{"compound": "molybdenite (MoS2)", "space_group": "P63/mmc", "system": "defect pair of a carbon atom occupying a sulfur lattice site and a nitrogen atom occupying a sulfur lattice site, 2H polytype, at the measured lattice, charge -1, C3v symmetry, local vibrational mode: the 3rd highest of 4, 2-fold degenerate", "method": "r²SCAN", "fractional contribution of the defect's nitrogen atom to the kinetic energy of the mode": 0.91, "fraction of the mode's kinetic energy on a Mo atom 2.02 Å from the defect's C atom (largest fraction among 3 such atoms)": 0.02, "fraction of the mode's kinetic energy on a Mo atom 2.02 Å from the defect's C atom (2nd largest fraction among 3 such atoms)": 0.02, "3rd highest kinetic energy distribution (KED) fraction among the 3 molybdenum atoms 2.02 Å from the defect's carbon": 0.02}
{"compound": "bare (0001) β-Si3N4", "system": "C atom (bonded to O and W, and to N of the surface; one of 3 alike) of intact adsorbed W(CO)6, θ = 0.67 nm⁻²", "method": "r2SCAN on r2SCAN+rVV10 geometries", "remark": "the surface is metastable, as it has a lower form", "ground-state QTAIM charge of C [e]": 0.75}
{"compound": "Hf(NMe2)4 adsorbed on bare WC(0001), ending in W", "system": "coverage 1.14 per nm², intact", "method": "r2SCAN+rVV10", "remark": "at best metastable, as a reacted form is lower in r2SCAN+rVV10", "total Bader charge summed over the adsorbate atoms, net of nuclear charge [e]": -0.39, "adsorption-induced work function change [eV]": -1.96}
{"compound": "TaO(OH)2–OTaO(OH)2 + H3O⁺(aq) (Ta–O acid hydrolysis, Ta2O5 cluster model)", "system": "hydrolysis in 1 M etchant with 6 extra explicit solvent waters", "method": "ωB97M-V/SMD//B3LYP-D4", "remark": "this method missed its lab check; the change with temperature is unreliable; the metal has fewer neighbors than in many solids, so may react far more easily than its film; the metal may hold too few waters; ωB97M-V's barriers on metals are below measured ones; forms with a further bridge, which can be much lower, were left out", "Gibbs free energy barrier at 80 °C (largest rise from the reactants or any preceding minimum) [kJ/mol]": 66.2, "log10 of the reaction rate per bond in 1/s from the Eyring equation at 80 °C with 1 M etchant": 3.1, "Gibbs free energy barrier at 160 °C (largest rise from the reactants or any preceding minimum) [kJ/mol]": 66.7, "log10 of the reaction rate per bond in 1/s from the Eyring equation at 160 °C with 1 M etchant": 4.9}